DFT results

LDA run on ordered Mg0.75Cd0.25F2 (No. 65), (100) biaxial strain, ε = +1.5% finished: electron effective mass = 0.54 m_e